Calculated properties

| compound | theory | remark | result |
|---|---|---|---|
| InGaSb (In fraction 0.625)/InAlSb (In fraction 0.5625), strained to InSb (001) | HSE06+SOC | a layer has next to no gap | electron barrier from the first layer into the second 0.545 eV; hole barrier from the first layer into the second 0.194 eV; theoretical first layer's gap -0.135 eV; theoretical second layer's gap 0.604 eV |
| In0.0625Ga0.9375N/Al0.375Ga0.625N on GaN(0001) | HSE06+SOC | - | electron barrier from the first layer into the second 0.604 eV; theoretical first layer's gap 2.96 eV; theoretical second layer's gap 3.88 eV |
| In0.5Ga0.5P/In0.5Al0.125Ga0.375P on GaAs(001) | HSE06+SOC | - | electron barrier from the first layer into the second 0.0744 eV; hole barrier from the first layer into the second 0.0626 eV; theoretical first layer's gap 1.92 eV; theoretical second layer's gap 2.05 eV |
| CdZnO (Cd fraction 0.125)/MgZnO (Mg fraction 0.0625), strained to GaN (0001) | HSE06+SOC | - | electron barrier from the first layer into the second 0.402 eV; theoretical first layer's gap 2.10 eV; theoretical second layer's gap 2.59 eV |
| CdMgS (Cd fraction 0.3125)/In₀.₀₆₂₅Al₀.₀₆₂₅Ga₀.₈₇₅As, strained to GaAs (110) | HSE06+SOC | this method failed a lab check: barrier for electrons | electron barrier from the first layer into the second -0.102 eV |
| Si0.40625Ge0.59375/Si0.78125Ge0.21875 on Si0.5Ge0.5(001) | HSE06+SOC | - | electron barrier from the first layer into the second -0.345 eV; hole barrier from the first layer into the second 0.260 eV; theoretical first layer's gap 0.955 eV; theoretical second layer's gap 0.870 eV |
| In₀.₆₈₇₅Al₀.₁₂₅Ga₀.₁₈₇₅As₀.₁₈₇₅P₀.₈₁₂₅/In₀.₄₃₇₅Al₀.₁₈₇₅Ga₀.₃₇₅As₀.₃₇₅P₀.₆₂₅, strained to InP (001) | HSE06+SOC | - | electron barrier from the first layer into the second 0.0802 eV; hole barrier from the first layer into the second -0.123 eV; theoretical first layer's gap 1.39 eV; theoretical second layer's gap 1.35 eV |
| AlAs0.6875Sb0.3125/GaAs0.6875Sb0.3125 on AlAs0.6875Sb0.3125(001) | HSE06+SOC | - | electron barrier from the first layer into the second -0.364 eV; hole barrier from the first layer into the second -0.473 eV; theoretical first layer's gap 1.60 eV; theoretical second layer's gap 0.762 eV |
| MgSTe (Te fraction 0.375)/Zn₀.₆₂₅Cd₀.₃₇₅Se₀.₀₆₂₅Te₀.₉₃₇₅, strained to ZnTe (001) | HSE06+SOC | - | electron barrier from the first layer into the second -0.386 eV; hole barrier from the first layer into the second -0.934 eV; theoretical first layer's gap 2.88 eV; theoretical second layer's gap 1.56 eV |
| CaTiO₃/CaHf₀.₅Ti₀.₅O₃, strained to LaGaO₃ (001) | a dielectric-dependent hybrid+SOC | this method failed a lab check: barrier for electrons | electron barrier from the first layer into the second 0.740 eV |
| AlGaP (Al fraction 0.5625)/AlGaAs (Al fraction 0.1875), strained to GaAs₀.₇₅P₀.₂₅ (001) | HSE06+SOC | - | electron barrier from the first layer into the second 0.302 eV; hole barrier from the first layer into the second -0.645 eV; theoretical first layer's gap 1.93 eV; theoretical second layer's gap 1.59 eV |
| AlAsSb (Sb fraction 0.25)/GaAsSb (Sb fraction 0.3125), strained to GaAs (001) | HSE06+SOC | - | electron barrier from the first layer into the second 0.0725 eV; hole barrier from the first layer into the second -0.569 eV; theoretical first layer's gap 1.41 eV; theoretical second layer's gap 0.909 eV |
| AlGaAs (Al fraction 0.25)/In₀.₆₂₅Al₀.₁₂₅Ga₀.₂₅P, strained to GaAs (001) | HSE06+SOC | - | electron barrier from the first layer into the second -0.0588 eV; hole barrier from the first layer into the second 0.352 eV; theoretical first layer's gap 1.62 eV; theoretical second layer's gap 1.92 eV |
| In0.125Ga0.875P0.75Sb0.25/In0.5Ga0.5P on AlAs(001) | HSE06+SOC | - | electron barrier from the first layer into the second -0.138 eV; hole barrier from the first layer into the second 0.584 eV; theoretical first layer's gap 1.48 eV; theoretical second layer's gap 1.93 eV |
| MgS/CdS, strained to Cd₀.₅Mg₀.₅S (001) | HSE06+SOC | - | electron barrier from the first layer into the second -1.46 eV; hole barrier from the first layer into the second -0.866 eV; theoretical first layer's gap 4.41 eV; theoretical second layer's gap 2.08 eV |
| β-(In0.125Ga0.875)2O3/β-Al0.5In0.25Ga1.25O3, strained to β-(In0.125Ga0.875)2O3 (001) | a dielectric-dependent hybrid+SOC | - | electron barrier from the first layer into the second 0.324 eV; theoretical first layer's gap 4.74 eV; theoretical second layer's gap 4.98 eV |
| Al₀.₀₆₂₅Ga₀.₉₃₇₅As₀.₇₅P₀.₂₅/AlAs, strained to GaAs (001) | HSE06+SOC | - | electron barrier from the first layer into the second -0.0736 eV; hole barrier from the first layer into the second 0.477 eV; theoretical first layer's gap 1.57 eV; theoretical second layer's gap 1.97 eV |
| InAsP (P fraction 0.3125)/InP, strained to InP (001) | HSE06+SOC | - | electron barrier from the first layer into the second 0.324 eV; hole barrier from the first layer into the second 0.430 eV; theoretical first layer's gap 0.631 eV; theoretical second layer's gap 1.38 eV |
| Si0.5Ge0.5/Si0.9375Sn0.0625 on Si0.5Ge0.5(001) | HSE06+SOC | - | electron barrier from the first layer into the second -0.302 eV; hole barrier from the first layer into the second 0.193 eV; theoretical first layer's gap 0.968 eV; theoretical second layer's gap 0.859 eV |
| Al0.4375Ga0.5625P/GaAs0.4375P0.5625 on AlAs0.125P0.875(001) | HSE06+SOC | - | electron barrier from the first layer into the second 0.346 eV; hole barrier from the first layer into the second -0.533 eV; theoretical first layer's gap 2.15 eV; theoretical second layer's gap 1.96 eV |
| InAlAs (In fraction 0.0625)/GaAs, strained to Al₀.₆₂₅Ga₀.₃₇₅As (001) | HSE06+SOC | - | electron barrier from the first layer into the second -0.139 eV; hole barrier from the first layer into the second -0.515 eV; theoretical first layer's gap 1.94 eV; theoretical second layer's gap 1.28 eV |
| In₀.₆₂₅Al₀.₀₆₂₅Ga₀.₃₁₂₅As₀.₈₁₂₅P₀.₁₈₇₅/InP, strained to InP (001) | HSE06+SOC | - | electron barrier from the first layer into the second 0.228 eV; hole barrier from the first layer into the second 0.344 eV; theoretical first layer's gap 0.813 eV; theoretical second layer's gap 1.38 eV |
| β-Ga2O3/β-Al0.75Ga1.25O3 on β-Ga2O3(−201) | a dielectric-dependent hybrid+SOC | - | electron barrier from the first layer into the second 0.594 eV; theoretical first layer's gap 5.05 eV; theoretical second layer's gap 5.73 eV |
| GaAsSb (Sb fraction 0.125)/AlGaAs (Al fraction 0.0625), strained to GaAs (001) | HSE06+SOC | - | electron barrier from the first layer into the second 0.0653 eV; hole barrier from the first layer into the second 0.251 eV; theoretical first layer's gap 1.06 eV; theoretical second layer's gap 1.37 eV |
| β-(In0.125Ga0.875)2O3/β-(Al0.125Ga0.875)2O3, strained to β-(Al0.125Ga0.875)2O3 (2̄01) | a dielectric-dependent hybrid+SOC | - | electron barrier from the first layer into the second 0.245 eV; theoretical first layer's gap 4.90 eV; theoretical second layer's gap 5.31 eV |
| In0.5Ga0.5As/In0.4375Al0.1875Ga0.375As0.5Sb0.5 on InP(001) | HSE06+SOC | - | electron barrier from the first layer into the second 0.461 eV; hole barrier from the first layer into the second -0.474 eV; theoretical first layer's gap 0.652 eV; theoretical second layer's gap 0.639 eV |
| In₀.₀₆₂₅Al₀.₁₈₇₅Ga₀.₇₅As/InAlAs (In fraction 0.375), strained to InP (001) | HSE06+SOC | - | electron barrier from the first layer into the second 0.351 eV; hole barrier from the first layer into the second 0.351 eV; theoretical first layer's gap 0.909 eV; theoretical second layer's gap 1.61 eV |
| GaAsSb (Sb fraction 0.8125)/AlSb, strained to GaSb (001) | HSE06+SOC | - | electron barrier from the first layer into the second 0.674 eV; hole barrier from the first layer into the second 0.411 eV; theoretical first layer's gap 0.371 eV; theoretical second layer's gap 1.46 eV |
| ZnCdSe (Zn fraction 0.1875)/Cd₀.₉₃₇₅Mg₀.₀₆₂₅S₀.₈₇₅Se₀.₁₂₅, strained to InP (001) | HSE06+SOC | - | electron barrier from the first layer into the second 0.0790 eV; hole barrier from the first layer into the second 0.544 eV; theoretical first layer's gap 1.46 eV; theoretical second layer's gap 2.08 eV |
| GaSb/Hg₀.₁₈₇₅Cd₀.₆₂₅Mg₀.₁₈₇₅S₀.₃₁₂₅Se₀.₆₈₇₅, strained to GaSb (110) | HSE06+SOC | this method failed a lab check: barrier for electrons | electron barrier from the first layer into the second -0.666 eV |
| InAsP (P fraction 0.8125)/InAlAs (In fraction 0.8125), strained to InAs (001) | HSE06+SOC | - | electron barrier from the first layer into the second -0.133 eV; hole barrier from the first layer into the second -0.139 eV; theoretical first layer's gap 0.860 eV; theoretical second layer's gap 0.589 eV |
| In₀.₄₃₇₅Ga₀.₅₆₂₅As₀.₃₁₂₅P₀.₆₈₇₅/InAlAs (In fraction 0.125), strained to In₀.₃₇₅Al₀.₆₂₅As (110) | HSE06+SOC | - | electron barrier from the first layer into the second 0.532 eV; hole barrier from the first layer into the second 0.204 eV; theoretical first layer's gap 1.16 eV; theoretical second layer's gap 1.89 eV |